Task: estimate the PBEsol+D3(BJ) result for a two-dimensional structure of Bi₂SeS₂ in Pm, #6 (1-layer-thick film) (remark: doubtful).
Answer: valence band maximum below the vacuum level 6.2 eV

Task: estimate the HSEsol result for the (010) face of ordered Mg₀.₅Zn₀.₅O in C2/m, #12 (slab thickness = 7.5 Å).
Answer: valence band maximum below the vacuum level 5.6 eV

Task: estimate the DFT-PBE result for the (100) face of tetragonal hafnium(IV) oxide (slab thickness = 3.6 Å).
Answer: valence band maximum below the vacuum level 6.2 eV

Q: What does DFT-r2SCAN give for a sheet of monoclinic InSe in C2/m (1 layer)?
A: The valence band maximum below the vacuum level is 5.7 eV.